Computed values

AlN with dual cation substitution by Zn (8.33%) and Zr (8.33%) in the layered-hexagonal (h-BN-type) phase, layers held planar, wz (0001) in-plane lattice, ε_∥ = +1%, 1 SQS, Al₄₀Zn₄Zr₄N₄₈; GGA-PBEsol (remark: not checked against measurements); a 3.203 Å; c-axis lattice parameter 4.479 Å
Mn-substituted ZnO in the rocksalt structure (Mn cation-site fraction 16.7%), stress-free, Zn₄₀Mn₈O₄₈ SQS supercell, one configuration; r2SCAN+rVV10 (remark: not checked against measurements); a 4.283 Å
scandium-doped Hf₀.₂₅Zr₀.₇₅O₂ in the polar Pca2_1 phase, Sc on 12.5% of cation sites with compensating V_O on 3.12% of O sites, stress-free, Zr₂₁Hf₇Sc₄O₆₂ SQS supercell, one configuration; r2SCAN+rVV10 (remark: not checked against measurements); a 5.226 Å; unit-cell dimension along the b axis 5.053 Å; c-axis lattice parameter 5.092 Å
Al₀.₇₅Sc₀.₂₅N with dual cation substitution by Ca (8.33%) and Hf (8.33%) in the layered-hexagonal (h-BN-type) phase, layers held planar, stress-free, Al₂₈Sc₁₂Hf₄Ca₄N₄₈ SQS supercell, one configuration; r2SCAN+rVV10 (remark: not checked against measurements); a 3.490 Å; c-axis lattice parameter 4.367 Å
polar orthorhombic (Pca21) Hf₀.₅Zr₀.₅O₂ with Si on 3.12% of the cation sites and Ce on 3.12% of the cation sites, stress-free, Hf₁₅Zr₁₅SiCeO₆₄ SQS supercell, one configuration; HSE06 hybrid DFT (remark: not checked against measurements); a 5.257 Å; unit-cell dimension along the b axis 5.042 Å; c-axis lattice parameter 5.083 Å
ZnO with dual cation substitution by Na (4.17%) and Ga (4.17%) in the layered-hexagonal (h-BN-type) phase, layers held planar, stress-free, Zn₄₄Na₂Ga₂O₄₈ SQS supercell, one configuration; r2SCAN+rVV10 (remark: not checked against measurements); a 3.424 Å; c-axis lattice parameter 4.431 Å
Ruddlesden–Popper (RP) compound Sr₄Ti₃O₁₀, (001) film clamped to the lattice of LaNiO3, space group Cmce, the ideal Ruddlesden-Popper cell's axes a ≤ b; GGA-PBEsol (remark: not checked against measurements; the Ruddlesden-Popper cell can't hold tilts that may lower it); lattice constant a 3.796 Å; length of lattice vector b 3.796 Å; c-axis lattice constant 28.584 Å; V/f.u. 205.90 Å^3; mean interoctahedral B–X–B bond angle 169.8 deg
zinc blende GaN with Sr on 25% of the cation sites and Ge on 25% of the cation sites, stress-free, one quasi-random Ga24Sr12Ge12N48 cell; r2SCAN+rVV10 (remark: not checked against measurements); a 4.739 Å